Simulation summary

Task: estimate the HSE result for a Ga vacancy near the interface of Al2O3 on GaN(0001) (6.1 Å deep in GaN from interface 1, the Ga-polar (0001) face of GaN in contact with Al2O3, 4-fold N coordinated) (remark: one site in one model; the defect moves or rebonds away from this site; this method missed its lab check).
Answer: one third of the trace of the 14N hyperfine tensor A, atom with the most spin, charge state +4 62.8 MHz

Q: What does HSE give for N-decorated O vacancy near the interface of amorphous Al2O3 on amorphous In3GaZn2O8 (z = 0.4 Å into amorphous Al2O3, with z = 0 at interface 2) (remark: one site in one model; this method missed its lab check)?
A: The one third of the trace of the 14N hyperfine tensor A, atom with the most spin, charge state +2 is 33.4 MHz.

Q: What does HSE give for an N dangling bond (backed by three Ga) near the interface of Si3N4 on the polar faces of GaN (distance from interface 2 1.1 Å, within GaN, (000-1) N-face in contact with Si3N4) (remark: one site in one model; this method missed its lab check)?
A: The one third of the trace of the 14N hyperfine tensor A, atom with the most spin, charge state 0 is 35.1 MHz.

Task: estimate the HSE result for N-decorated O vacancy near the interface of amorphous Al2O3 on amorphous InGaZnO4 (z = 5.1 Å into amorphous Al2O3, with z = 0 at interface 1) (remark: one site in one model; this method missed its lab check).
Answer: one third of the trace of the 14N hyperfine tensor A, atom with the most spin, charge state 0 23.0 MHz